First-principles data

AgTaO3 (space group C2/m), under biaxial strain of -0.8% in the (010) plane | r²SCAN | maximum distance from O to its first-shell neighbors: 2.258 Å | lattice strain perpendicular to the (010) planes: 0.821 %
two-layer pseudowollastonite (CaSiO3) (space group C2/c), +2% biaxial strain in the (001) plane | r²SCAN | maximum distance from O to its first-shell neighbors: 1.673 Å | lattice strain perpendicular to the (001) planes: -1.686 %
MgCd2Zn4O7 (space group Cm), under biaxial strain of +0.5% in the (001) plane | HSE06 | maximum distance from O to its first-shell neighbors: 2.324 Å | lattice strain perpendicular to the (001) planes: -0.547 %
Zr2P2O (space group C2/m), under biaxial strain of -1% in the (100) plane | r²SCAN | maximum distance from O to its first-shell neighbors: 2.134 Å | lattice strain perpendicular to the (100) planes: 0.656 %